Computed values

An In atom (bonded to 6 O; 2.43 Å from the defect) at interstitial H (charge -1; as a hydroxyl; nearest metals In at 2.4 Å, In at 2.6 Å, Zn at 2.7 Å, Zn at 2.7 Å and In at 2.8 Å) in amorphous In-Zn oxide (In:Zn = 2:1) was studied in HSE06 on r2SCAN geometries (remark: such values missed their lab check, which had only other elements; a learned potential made the glass; it may ionize in a larger cell; metals trap two of the electrons, and in HSE06 such forms are almost never as stable as charge +1), where its ¹¹⁵In quadrupolar coupling constant C_Q equals 115 MHz.

An In atom (bonded to 5 O; 3.83 Å from the defect) at an O vacancy (charge 0; the missing O was bonded to 1 In, 2 Ga and 1 Zn; nearest metals In at 1.6 Å, Ga at 1.6 Å, Ga at 2.7 Å, Zn at 3.1 Å and Ga at 3.2 Å) in amorphous 3:2:1 indium-gallium-zinc oxide was studied in LAK on r2SCAN geometries (remark: such values missed their lab check, which had only other elements; a learned potential made the glass; the structure isn't a minimum in HSE06), where its ¹¹⁵In quadrupolar coupling constant C_Q equals -223 MHz.